Computed values

Within HISS, the (100) face of Co2 Si2 Y1 (I4/mmm) (11.5 Å thin film) is found to have a work function φ of 4.23 eV.